* ordered Sc0.5Ga0.5N in Cm, No. 8, under uniaxial strain of -1% in the [010] direction: HSE06 lowest q = 0 optical phonon frequency ν_opt (minus sign if imaginary) 136.4 1/cm